{"compound": "beta-MoSi₂", "space_group": "No. 180", "system": "(0001) surface, 11.0 Å thick layer", "method": "r2SCAN+rVV10", "WF [eV]": 4.30, "expt.": "MoSi2 (I4/mmm): work function = 4.5 eV (approximate mid-value of reported values)"}
{"compound": "YInN2", "space_group": "P4/mmm", "system": "(110) surface, 9.6 Å film", "method": "PW91", "remark": "doubtful", "near-Fermi-level density of states (DOS, window half-width ≈ 0.2 eV) [states/eV per atom]": 0.060}
{"compound": "rhombohedral AlCu", "space_group": "No. 166", "system": "(112̄0) surface, 8.2 Å thick layer", "method": "LDA", "near-Fermi-level density of states (DOS, window half-width ≈ 0.2 eV) [states/eV per atom]": 0.448}
{"compound": "hexagonal Mg₂PCl", "space_group": "No. 187", "system": "(112̄0) surface, 9.0 Å thick layer", "method": "PBEsol", "conduction band minimum below the vacuum level [eV]": 3.28}
{"compound": "rhombohedral SnSb₂Te₄", "space_group": "No. 166", "system": "free-standing 2D crystal, 2-layer", "method": "LDA", "conduction band minimum below the vacuum level [eV]": 4.58}
{"compound": "orthorhombic TaMo", "space_group": "No. 65", "system": "(010) surface, 9.2 Å thick layer", "method": "PBEsol", "WF [eV]": 4.76}
{"compound": "monoclinic GaAlSiO₅", "space_group": "No. 7", "method": "PBEsol", "remark": "doubtful: it includes the strain energy of another functional's geometry", "formation energy from the elements [eV per atom]": -2.58}
{"compound": "rhombohedral Ga₅PAs₄", "space_group": "No. 160", "system": "(112̄0) surface, 6.0 Å thick layer", "method": "PBEsol", "⟨d_NN⟩ [Å]": 2.412, "extent of the slab's atomic coordinates along the surface normal [Å]": 4.507, "shortest interatomic contact [Å]": 2.321}
{"compound": "MoPt2-type VNi₂", "system": "(001) surface, 11.3 Å thick layer", "method": "PBEsol", "near-Fermi-level density of states (DOS, window half-width ≈ 0.2 eV) [states/eV per atom]": 1.208}
{"compound": "rhombohedral Sc₂AlGaO₆", "space_group": "No. 146", "method": "HSEsol", "computed electronic band gap [eV]": 6.08}
{"compound": "cubic Cs₄Sn₃PbI₁₂", "space_group": "No. 229", "method": "PBEsol", "directional harmonic mean hole mass ⟨1/m_h*⟩⁻¹ [mₑ]": 0.039}
{"compound": "monoclinic In₂GaAlAsP₃", "space_group": "No. 8", "method": "GFN1-xTB (tight binding)", "G_H [GPa]": 28.77, "Young's modulus (Voigt–Reuss–Hill average) [GPa]": 75.63, "Poisson's ratio (Voigt–Reuss–Hill average)": 0.315, "H_V (empirical estimate) [GPa]": 4.344, "v_L (polycrystal) [km/s]": 4.960, "polycrystalline transverse sound velocity [km/s]": 2.580}